First-principles data

* SrAuZn2Ge in I4mm: vdW-DF-C09 average DOS within approximately ±0.2 eV of the Fermi level 0.302 states/eV per atom